Simulation summary

Task: estimate the PBEsol result for the band of the O-H stretch of weakly hydrogen-bonded OH bonded to Si (the lower in wavenumber of 2 such; 4 modes per cell) on hydroxylated α-cristobalite SiO2(101) (single silanols, 4.9 OH/nm²) (simulation cell of 1.6 nm²) (remark: such values missed their lab check in r2SCAN+rVV10).
Answer: mean harmonic wavenumber weighted by IR intensity 3490 cm^-1